When Sc₃AlN₄ (Pm, monoclinic) (cell parameters taken from In₃AlN₄) is calculated with DFT-r2SCAN, the shear modulus (Hill average) is 60.70 GPa, the Young's modulus (Hill average) is 156.6 GPa, the Poisson's ratio (Hill average) is 0.290, the longitudinal speed of sound in a polycrystal is 8.015 km/s and the transverse speed of sound in a polycrystal is 4.359 km/s.

When Zr₃TeSe₃S₂ (R3, rhombohedral) is calculated with DFT-PBE, the calculated smallest direct gap is 0.756 eV.

We ran DFT-PBEsol on FeMo₂ (P3̄m1, trigonal) (67% unlike-species pairs, P3̄m1 ordering) and found that its lattice constant a is 4.284 Å, its lattice constant c is 5.248 Å, its density is 9.865 g/cm³ and its mean distance to the nearest neighbour is 2.581 Å.

When WMoO₆ (P2₁, monoclinic) (+2.25% shear deformation between [100] and [010]) is calculated with DFT-PBEsol, the energy relative to the unstrained cell is 1.169 meV/atom and the shear stress is 1.265 GPa.

We ran DFT-PBE on CrTaSe₄ (Cmmm, orthorhombic) and found that its lattice constant a is 8.542 Å, its lattice constant b is 8.769 Å, its lattice constant c is 3.621 Å, its density is 6.720 g/cm³ and its mean distance to the nearest neighbour is 2.511 Å.

When Pb2GeSiO8 (C2/m) is calculated with vdW-DF-C09, the volume is 11.5 Å³/atom.

When Ge₂CO₆ (C2, monoclinic) ((001)-plane biaxial strain: +1.6%) is calculated with HSE06@PBE, the calculated band gap is 5.64 eV.

We ran DFT-PBEsol on LaBiAl2O6 (I-42m) and found that its mean electron effective mass is 0.30 m_e.

We ran SevenNet-l3i5+D3(BJ) (machine-learned potential) on ZrGeSi₄N₈ (R3m, rhombohedral) ((112̄0)-plane biaxial strain: +1%) and found that its volume is 9.6 Å³/atom.

When KScZr₂O₆ (P4/mmm, tetragonal) is calculated with MACE-MPA-0 (machine-learned potential), the volume is 14.1 Å³/atom.

When siderite (FeCO3) (R-3c) is calculated with DFT-PBEsol, the formation energy is -1.23 eV/atom. In experiments on it, the formation enthalpy is -741 kJ/mol (298 K).

When HfSnO2 (P321) is calculated with DFT (LDA) (remark: doubtful: it includes the strain energy of another functional's geometry), the formation energy is -1.87 eV/atom.

We ran DFT-PBEsol on ScAl₃O₆ (Cm, monoclinic) and found that its volume is 10.4 Å³/atom.

When Ni₂Cu₃ (I4/mmm, tetragonal) (+2% uniaxial deformation along [110]) is calculated with MEAM (force field), the energy relative to the unstrained cell is 1.461 meV/atom and the uniaxial stress, positive in tension is 2.094 GPa.

When LuInGa₂O₆ (P3̄m1, trigonal) is calculated with DFT-PBEsol (remark: without LO-TO splitting), the highest zone-center phonon frequency is 681 cm-1.

We ran DFT-PBE on GeTaCSn (Pmm2, orthorhombic) and found that its formation energy is 0.55 eV/atom.

When zircon-type yttrium orthoarsenate (I4₁/amd, tetragonal) (+0.8% uniaxial deformation along [100]) is calculated with DFT-PBE, the static dielectric constant is 10.4.

When Sc₃GaAl₂N₆ (Cm, monoclinic) (cell parameters taken from Sc₃InAl₂N₆) is calculated with DFT-PBE, the calculated smallest direct gap is 2.580 eV.

When columbium (Im3̄m, cubic) is calculated with DFT-PBE, the bulk modulus is 170 GPa. Experimentally, it has a bulk modulus of 171 GPa (isothermal, K' fixed at ultrasonic value, high-pressure X-ray diffraction).

We ran DFT-PBEsol on HgMg₃S₃Se (P3m1, trigonal) and found that its calculated band gap is 0.71 eV.

We ran DFT-PBE on LaRu4P12 (Im-3) and found that its volume is 15.7 Å³/atom.

We ran DFT-PBEsol on Mg₈S₇Se (P3m1, trigonal) (+1% uniaxial deformation along [0001]) and found that its volume is 23.1 Å³/atom.

We ran DFT-PBE on MgZnO2 (P3m1) and found that its formation energy is -2.09 eV/atom.

When CdHgIn₂Al₂O₈ (Pm, monoclinic) (-2.4% (001) biaxial strain, out-of-plane dimension fixed) is calculated with DFT-PBE, the mean electron effective mass is 0.21 m_e.